Task: estimate the ωB97X-D3(BJ) result for the ligand redistribution MoHCl4(g) + SiH4(g) → MoH2Cl3(g) + SiH3Cl(g).
Answer: entropy change of the reaction at 298 K and 1 bar 28.0 J/(mol K) and zero-point energy difference (products minus reactants) -2.1 kJ mol⁻¹

Q: What does ωB97X-D3(BJ) give for the gas-phase abstraction Ir(EtCp)(CO)2 + O → Ir(cyclo[C(CH2CH2)CHCHCHCH])(CO)2 + OH?
A: The entropy change of the reaction at 298 K and 1 bar is 30.7 J/(mol K) and the zero-point energy difference (products minus reactants) is -17.7 kJ mol⁻¹.